First-principles data

MnSrCs2Br6 [P-3m1], neutral Br vacancy (V_Br), 30-atom cell, μi = μi(pure element); hybrid DFT (HSE06) (remark: doubtful: it includes the strain energy of another functional's geometry); formation energy E_f 4.42 eV
K3H2F [Immm], O incorporated on the F sublattice (O_F), 1 out of 5; SevenNet-0 (machine-learned potential); ΔE_sub 2.85 eV
Co3Ti [I4/mmm], (100)-oriented surface, 7.1 Å thick film; DFT (r2SCAN) (remark: doubtful); E_vac − EF 4.05 eV
Cd15NaO16 [Im-3m]; DFT (r2SCAN); density of states within about 0.4 eV of the Fermi energy 0.449 states/eV per atom
GaIrSc [Pnma], Zn incorporated on the Ga sublattice (Zn_Ga), 1 out of 8; DFT-LDA (remark: doubtful: it includes the strain energy of another functional's geometry); ΔE_sub 0.72 eV
Na5HCl4 [I4/mmm]; WC; E_f -1.61 eV atom⁻¹
GaCd2CuTe2S2 [C2]; PET-OMat-S (machine-learned potential); incompressibility 49 GPa
ordered CuAlSe1.5Te0.5 [C2]; r²SCAN+rVV10; calculated largest gap near EF 1.347 eV; calculated energy gap between occupied and unoccupied states 1.347 eV
CoRh [I4_1/amd], (110)-oriented surface, 6.4 Å thick film; hybrid DFT (HSE06) (remark: doubtful: it includes the strain energy of another functional's geometry); specific surface energy 1.94 J/m²
SnNi2 [P6_3/mmc]; DFT (r2SCAN); lattice constant a 4.245 Å; c-axis lattice parameter 5.225 Å; crystallographic density Dx 9.613 g/cm^3; mean nearest-neighbor separation 2.505 Å; shortest nearest-neighbor distance 2.451 Å
Zn2HgSe2Te [P3m1], (11-20)-oriented surface, 4.2 Å thick film; HISS; ionisation energy 6.35 eV
ordered Hg0.4Zn0.6Se0.6Te0.4 [Cm], (010)-oriented surface, 6.3 Å thick film; DFT (PBEsol); ionisation energy 5.31 eV
Fe9ZrHf2 [R-3m], Nb incorporated on the Zr sublattice (Nb_Zr), 1 out of 4; DFT (r2SCAN); lattice constant a 4.935 Å; c-axis lattice parameter 23.85 Å; average bond length at the dopant site (20 nearest neighbors) 3.087 Å; atomic volume change ΔΩ/Ω0 -0.538 %
ordered W0.5Mo0.5SeTe [C2/m], two-dimensional structure, 2L; rev-vdW-DF2; ionisation energy 4.41 eV
ZnCu2SiSe3Te [Cm], Mg incorporated on the Cu sublattice (Mg_Cu), 1 out of 8; DFT (r2SCAN) (remark: doubtful); ΔE_sub -0.74 eV
L12 Ir3Ta, Nb incorporated on the Ta sublattice (Nb_Ta), 1 out of 8; TM; density of states within about 0.4 eV of the Fermi energy 0.393 states/eV per atom
Cu4AgNi [P-3m1], (10-10)-oriented surface, 6.7 Å thick film; hybrid DFT (HSE06) (remark: doubtful); density of states within about 0.2 eV of the Fermi energy 0.233 states/eV per atom
La8CuSn2 [P-1], (010) surface, 12.9 Å film; HSE03; E_vac − EF 3.19 eV
Nb2Zr3N5 [C2/m], (100)-oriented surface, 9.2 Å thick film; DFT (PBEsol); specific surface energy 2.80 J/m²
BaTeO4 [P2_1/c], (001)-oriented surface, 6.8 Å thick film; MGGAC; electron affinity χ 2.06 eV
MgCaSrPAs [Cmc2_1]; rev-vdW-DF2; calculated largest gap near EF 1.140 eV; calculated energy gap between occupied and unoccupied states 1.140 eV
Cr2Pd9Sb [P4/mmm]; DFT (r2SCAN); density of states within about 0.4 eV of the Fermi energy 0.916 states/eV per atom; spin polarization near EF 43.08 %; max. atomic spin moment ms 3.461 μ_B
Cu4Au2Pt3 [C2/m], (100)-oriented surface, 8.0 Å thick film; DFT (PBEsol); density of states within about 0.2 eV of the Fermi energy 0.612 states/eV per atom
CoFe5Mn2 [P3m1]; DFT (PBEsol); C33 645.2 GPa; C44 177.5 GPa; Poisson's ratio (Voigt–Reuss–Hill average) 0.253; longitudinal wave speed cL in a polycrystal 7.800 km/s; polycrystalline shear wave velocity 4.485 km/s; Debye temperature (elastic) 689.9 K
Ga2MgSiN4 [I-42m], (100)-oriented surface, 6.8 Å thick film; DFT (r2SCAN); electron affinity χ 5.89 eV
La2ZnCrO6 [R-3], (11-20) surface, 5.5 Å film; DFT (r2SCAN); ionisation energy 4.60 eV
RaB2SnO6 [R-3], neutral Ra vacancy (V_Ra), 40-atom host supercell; DFT (PBEsol); net magnetic moment of the simulation cell (spin only) 2 μ_B; max. atomic spin moment ms 0.112 μ_B
FeCoAs [P31m]; DFT (r2SCAN); density of states within about 0.4 eV of the Fermi energy 0.669 states/eV per atom; spin polarization near EF -33.96 %; max. atomic spin moment ms 2.823 μ_B
c-In2O3, Ag incorporated on the In sublattice (Ag_In) (site 1 of 2), 1 out of 16; r²SCAN+D3(BJ)-ATM; ΔE_sub 5.23 eV
NiCoCuO4 [Imma], neutral Ni-on-Co antisite defect (Ni_Co), 28-atom cell, μi = μi(pure element); DFT (PBEsol) (remark: doubtful); formation energy E_f 0.84 eV
AlTa5Si2 [I4/mcm], neutral H in an interstitial position (H_i), 32-atom cell, μi = μi(pure element); AM05 (remark: doubtful: it includes the strain energy of another functional's geometry); formation energy E_f -0.57 eV
ordered Hf0.5Zr0.5N [P-6m2]; DFT (PBEsol); E_f -1.87 eV atom⁻¹